Calculations on SrSiAs2 (space group No. 122) with r²SCAN+D3(BJ) yield a V/N of 24.9 Å^3/atom.
Measurements on Ti2GaN (hexagonal, P63/mmc) find a density of 5.75 g/cm³ (from lattice parameters). Calculations on Ti2GaN (space group No. 166) with r²SCAN yield a lattice parameter a of 2.992 Å, a c lattice constant of 20.01 Å, a crystallographic density Dx of 5.764 g/cm^3, a mean nearest-neighbour distance of 2.254 Å, a minimum distance from Ga to its nearest neighbors of 2.780 Å and a maximum first-shell Ga–neighbour separation r_max of 2.992 Å.
Calculations on Co3NiAl8 (space group Pm-3m) with EAM (force field) yield a compression modulus of 116 GPa.
Calculations on Cu4SnBi (space group No. 216) with HSE06 yield a heat of formation of 0.10 eV per atom.
With r²SCAN+D3(BJ), we obtain for MgHg2Zn2Te5 (space group Imm2) a calculated lowest direct band-gap energy E_dir of 0.722 eV.
Calculations on HfAl5 (space group No. 65) with TPSS yield a density of electronic states g(E) within roughly 0.2 eV on either side of the Fermi level of 0.534 states/eV per atom.
With r²SCAN+D3(BJ)-ATM, we obtain for ZnCdI4 (space group P2221) (on the lattice of ZnCdAt4) an average ε∞ of 3.686 and a directionally averaged long-wavelength refractive index of 1.920.
With vdW-DF-cx, we obtain for HHgOF (space group No. 62) an electron effective mass m* of 0.45 m_e.